crystal	case	functional	remark	result
freestanding ZrO₂ membrane with (111) faces and 6 cation layers, derived from the monoclinic P21/c polymorph	bare, 1 Ge_Zr per 49 Å² cell, dopants in the second cation layer	r2SCAN+rVV10	not checked against measurements	mean effective coordination number of Ge 5.5; mean bond length of Ge 1.911 Å; mean Bader charge of Ge 2.51 e; mean change in the bond vectors far from the dopants 0.02 Å
gas-phase reaction Co(Me-amd)2 → CoH(Me-amd) + CH3NC(CH3)NCH2	Me-amd: N,N'-dimethylacetamidinate	ωB97M-V	this method missed its lab check on main-group barriers; the saddle lies below the separated products; a ground state's spin is unsure; a bond opens before this saddle, over an unknown barrier	activation entropy at 298 K and 1 bar (one step) -5 J/(mol K)